Calculated properties

We ran DFT-r2SCAN on a B$_{Ga}$-Fe$_{Ga}$ pair in alpha-gallium mononitride (charge 0, C1 symmetry, local vibrational mode: the 3rd highest of 7) (remark: may lie within the host's longitudinal optical band) and found that its fraction of the mode's kinetic energy localized on the defect's B atom is 0.35, its fraction of the mode's kinetic energy on one N atom 1.67 Å from the defect B atom is 0.14, its fraction of the mode's kinetic energy on one N atom 1.68 Å from the defect B atom is 0.09, its fraction of the mode's kinetic energy on one N atom 1.65 Å from the defect B atom is 0.08, its fraction of the mode's kinetic energy on one N atom 1.66 Å from the defect B atom is 0.02 and its vibration angle of the defect's B atom with respect to the c-axis is 51 deg.
We ran DFT-r2SCAN on a Be$_{Al}$-V$_{As}$ pair in B3 aluminium arsenide (charge -1, Cs symmetry, local vibrational mode: the 2nd highest of 3) and found that its fraction of the mode's kinetic energy localized on the defect's Be atom is 0.92, its fraction of the mode's kinetic energy on an As atom 2.22 Å from the defect's Be (larger fraction of 2 such atoms) is 0.03, its fraction of the mode's kinetic energy on an As atom 2.22 Å from the defect's Be (smaller fraction of 2 such atoms) is 0.03 and its vibration angle of the defect's Be atom from a ⟨110⟩ direction is 2 deg.
We ran DFT-r2SCAN on an Al$_{Zn}$-N$_{Se}$ pair in cubic zinc monoselenide (charge 0, C3v symmetry, local vibrational mode: the 2nd highest of 4, 2-fold degenerate) and found that its fraction of the mode's kinetic energy localized on the defect's N atom is 0.92 and its fraction of the mode's kinetic energy localized on the defect's Al atom is 0.02.
When the point defect N$_{O}$ in rhombohedral lanthanum aluminum oxide in R$\bar{3}$c, rhombohedral (charge +3, C1 symmetry, local vibrational mode: the highest of 3 found about its light atoms) is calculated with DFT-r2SCAN, the fraction of the mode's kinetic energy localized on the defect's N atom is 0.42, the kinetic energy distribution (KED) fraction for one oxygen atom in the vicinity of the defect is 0.16, the fraction of the mode's kinetic energy on one Al atom 1.83 Å from the defect N atom is 0.16, the fraction of the mode's kinetic energy on one O atom 1.46 Å from the defect N atom is 0.12, the fraction of the mode's kinetic energy on one O atom 1.50 Å from the defect N atom is 0.10 and the vibration angle of the defect's N atom with respect to the c-axis is 58 deg.
When an Al$_{La}$-H$_{i}$ pair in hexagonal lanthanum(III) oxide (charge -1, Cs symmetry, local vibrational mode: the 5th highest of 7) is calculated with DFT-r2SCAN, the fraction of the mode's kinetic energy localized on the defect's Al atom is 0.44, the fraction of the mode's kinetic energy on an O atom 1.79 Å from the defect's Al (larger fraction of 2 such atoms) is 0.28, the fraction of the mode's kinetic energy on an O atom 1.79 Å from the defect's Al (smaller fraction of 2 such atoms) is 0.23 and the vibration angle of the defect's Al atom with respect to the c-axis is 90 deg.
We ran DFT-r2SCAN on Sr on Hf's site next to interstitial H in HfO2 in Pca21 (charge -1, C1 symmetry, local vibrational mode: the 3rd highest of 3, a bend or wag of H across its bond to O) (remark: the structure may be metastable in r2SCAN; may lie within the host's longitudinal optical band) and found that its fraction of the mode's kinetic energy localized on the defect's H atom is 0.83 and its fraction of the mode's kinetic energy on one O atom 0.97 Å from the defect H atom is 0.03.
We ran DFT-r2SCAN on an Al$_{Zn}$-P$_{Te}$ pair in cubic ZnTe (zinc telluride) in F$\bar{4}$3m, cubic (charge 0, C3v symmetry, local vibrational mode: the 6th highest of 6 found about its light atoms, mostly of atoms other than the defect's P and Al, degenerate, in a phonon gap) (remark: the defect has a further local mode, which wasn't calculated; further local modes may be missing) and found that its fraction of the mode's kinetic energy on a Zn atom 2.36 Å from the defect's P atom (largest fraction among 3 such atoms) is 0.30, its 2nd largest fractional contribution to the mode kinetic energy among the 3 Zn neighbours 2.36 Å away from the P of the defect is 0.16, its normalized kinetic energy distribution (KED) weight of the Te atom contributing most to the mode out of 3 nearby is 0.09, its fraction of the mode's kinetic energy on a nearby Te atom (2nd largest contribution among 3 such atoms) is 0.06, its modal KE fraction (nearby Te, 3rd highest value of 3) is 0.06 and its fraction of the mode's kinetic energy on a Zn atom 2.36 Å from the defect's P atom (3rd largest fraction among 3 such atoms) is 0.06.
When a Be$_{In}$-Si$_{In}$ pair in ZB indium monophosphide (charge 0, Cs symmetry, local vibrational mode: the highest of 12 found about its light atoms) is calculated with DFT-r2SCAN (remark: further local modes may be missing; the cell may be too small), the fraction of the mode's kinetic energy localized on the defect's Be atom is 0.83, the mode KE fraction on one P at 2.24 Å from defect Be (higher of 2 values) is 0.08, the mode KE fraction on one P at 2.24 Å from defect Be (lower of 2 values) is 0.08 and the vibration angle of the defect's Be atom from a ⟨110⟩ direction is 0 deg.
We ran DFT-r2SCAN on a N$_{O}$-Li$_{i}$ pair in wurtzite zinc monoxide (charge 0, Cs symmetry, local vibrational mode: the 5th highest of 6, mostly of atoms other than the defect's N and Li, in a phonon gap) and found that its fraction of the mode's kinetic energy on an O atom 1.91 Å from the defect's Li (larger fraction of 2 such atoms) is 0.59, its fraction of the mode's kinetic energy on an O atom 1.91 Å from the defect's Li (smaller fraction of 2 such atoms) is 0.21, its kinetic energy distribution (KED) fraction for one oxygen atom in the vicinity of the defect is 0.03 and its kinetic energy distribution (KED) fraction for one zinc atom 2.41 Å from the defect's lithium is 0.02.
When a B$_{Ge}$-O$_{i}$ pair in zinc-blende Si$_{0.5}$Ge$_{0.5}$ (an ordered alloy, charge -1, Cs symmetry, local vibrational mode: the 11th highest of 11, in a phonon gap) is calculated with DFT-r2SCAN, the kinetic energy distribution (KED) fraction for one silicon atom 1.59 Å from the defect's oxygen is 0.26, the fraction of the mode's kinetic energy localized on the defect's O atom is 0.13, the fraction of the mode's kinetic energy localized on the defect's B atom is 0.10, the normalized kinetic energy distribution (KED) weight of the Ge atom contributing most to the mode out of 3 nearby is 0.06, the fraction of the mode's kinetic energy on a nearby Ge atom (2nd largest contribution among 3 such atoms) is 0.06 and the modal KE fraction (nearby Ge, 3rd highest value of 3) is 0.06.
We ran DFT-r2SCAN on a Si$_{Ge}$-Li$_{i}$ pair in diamond-cubic germanium (at the measured lattice, charge +1, C2v symmetry, local vibrational mode: the 4th highest of 6, shared by the defect's Si and Li) and found that its fraction of the mode's kinetic energy localized on the defect's Li atom is 0.62, its fraction of the mode's kinetic energy localized on the defect's Si atom is 0.18, its mode KE fraction on one Ge at 2.45 Å from defect Si (higher of 2 values) is 0.07, its mode KE fraction on one Ge at 2.45 Å from defect Si (lower of 2 values) is 0.07 and its vibration angle of the defect's Li atom from a ⟨100⟩ direction is 21 deg.
When a N$_{O}$-H$_{i}$ pair in rutile tin(IV) oxide (charge 0, Cs symmetry, local vibrational mode: the highest of 4, mainly a stretch of N-H) is calculated with DFT-r2SCAN, the fraction of the mode's kinetic energy localized on the defect's H atom is 0.94, the fraction of the mode's kinetic energy localized on the defect's N atom is 0.06 and the vibration angle of the defect's H atom with respect to the c-axis is 90 deg.